DFT results

| crystal | case | functional | mean distance from P to 3 Si neighbours (for the defect's P) [Å] |
|---|---|---|---|
| 4H-SiC | P-Ti pair (P(C)–Ti(Si)), 4H polytype, charge state +1, C_3v symmetry | PBEsol at r2SCAN's lattice | 2.168 |